Simulation summary

crystal, system, method, remark, result
O vacancy with added S near the amorphous SiO₂/amorphous InGaZnO₄ interface, 0.7 angstroms inside the InGaZnO₄ (amorphous) from interface 2, HSE06, one site in one model; a metastable level; this method missed its lab check, defect level (+1/0) above EV of a-InGaZnO₄ 1.13 eV
reaction Ru(hfac)2(CO)2* → Ru(CF3C(O)CC(CF3)O)(hfac)(CO)2* + H* on Ru(0001) precovered with 3.8 CO per nm², "1.59 nm² cell, hfac: hexafluoroacetylacetonate", harmonic transition-state theory on RPBE//rev-vdW-DF2, "the barrier may be too high, as the path starts above the reactants' lowest state; any barrier to entering the layer is left out; may be too fast, as any rise to the separated fragments isn't counted", "log10(reaction probability per collision from the gas) at 300 °C, site blocking by the layer ignored -41.7"
the reaction Si(CH3)3* → Si(CH3)2* + CH3* on Al/Cu-terminated η2-CuAl(001) (axes b < c < a), -, optB88-vdW//rev-vdW-DF2, not checked against measurements, ΔE_rxn (species adsorbed separately) -0.14 eV
interstitial C near the interface of Al2O3 on 4H-SiC(0001), "4.0 Å into the amorphous Al2O3 from interface 2, the C face, (000-1), of 4H-SiC against Al2O3, bonded to 1 Al + 2 O at charge +2, bonded to 5 Al at charge -4", r2SCAN, one site in one model; a metastable level in HSE06; includes a wider rearrangement of the stack; not converged with the cell's size; its depth differs with its charge; the same calculation in HSE06 missed its lab check, thermodynamic charge-state transition energy (-1/-2) measured from the valence band top of 4H-SiC 1.41 eV
Ag at an Ti site in a-Ru₅₀Ti₅₀, site-averaged, r2SCAN, not checked against measurements; a learned potential made the glass; only 1 site gave a value, substitutional defect formation energy (bulk Ag and bulk Ti reservoirs) 1.83 eV
V_O–H complex near the m-HfO₂(001)/a-SiO₂ interface, "defect depth 0.2 Å from interface 1, host m-HfO₂", HISS, one site in one model; a metastable level in HSE06; the passivant doesn't stay bonded at the defect; includes a wider rearrangement of the stack; its depth differs with its charge; the same calculation in HSE06 missed its lab check, defect level (+3/+2) measured from the valence band edge of monoclinic HfO₂ 5.37 eV
gas-phase dissociative ionization e⁻ + As(NEtMe)2(OH) → As(NEtMe)(OH) + NEtMe⁺ (rearranged) + 2 e⁻, -, B2GP-PLYP-D3(BJ)//ωB97X-D3(BJ), not checked against measurements, thermodynamic energy threshold E_thr at 0 K 7.74 eV
amorphous In-Ga-O with In:Ga = 1:1, "Ga atom (bonded to 4 O at 1.83 to 1.88 Å) (the higher in coupling of 2 such), pristine structure from quench run 6", r2SCAN with semicore states, such values missed their lab check; a learned potential made the glass, C_Q (e²qQ/h) of ⁷¹Ga 28.6 MHz
gaseous ZrF4(PH3), name: tetrafluoro(phosphine)zirconium, CCSD(T)//ωB97X-D3(BJ), not checked against measurements, vertical ionisation energy (VIE) 11.72 eV; adiabatic ionisation potential (AIP) for forming the cation as weakly bound fragments 9.76 eV; adiabatic electron affinity (anion is a weakly bound complex of fragments) 0.33 eV; vertical electron detachment energy of the weakly bound anionic fragment complex 2.03 eV
pristine (010) facet of β-phase Ga₂O₃, "Mo atom (bonded to 6 C, and to Ga of the surface) of intact adsorbed Mo(CO)6, 0.73 nm⁻² coverage", HSE06 ΔSCF on r2SCAN+rVV10 geometries, "its lab check passed, but had no case like this; the surface is metastable, as it has a lower form; its calibration, in a metal, may not carry over; less sure for a transition metal in a compound", "EB(Mo 3d5/2) (adsorbate-free surface E_vac = 0, calibrated to one experimental line) 235.07 eV"
amorphous Ga-Zn-O with Ga:Zn = 2:1, "O atom (neighbours Ga at 1.83 Å (which has 4 O), Ga at 1.84 Å (4 O), Zn at 1.94 Å (4 O); 2.25 Å from the defect) at an O vacancy (charge 0; the missing O was bonded to 2 Ga and 1 Zn; nearest metals Ga at 1.4 Å, Ga at 1.7 Å, Zn at 2.3 Å, Ga at 3.1 Å and Ga at 3.1 Å)", r2SCAN, not checked against measurements; a learned potential made the glass; with the core hole its sign may differ, "initial-state ΔBE(O 1s) vs. the O mean in the defect-free film 0.31 eV; ΔEB(O 1s, initial state) with respect to the same site in the defect-free cell 0.45 eV"
a bilayer of α-In2Se3-type In2S3 (fourfold side down) on α-In2Se3-type In2S3 (fourfold side up) sliding from AcBbA BcCaB to AcBbA CaAbC stacking, "at -2% biaxial strain, sites lettered from the bottom, anions in capitals", optB86b-vdW, "not checked against measurements; a layer's own planes slip at some shifts, so it may keep its form only by symmetry; this method probably binds layers somewhat too strongly; a change to the β form may be easier than sliding", sliding barrier ΔE 17.47 meV per unit cell; activation energy per unit area for layer sliding 1.394 meV Å⁻²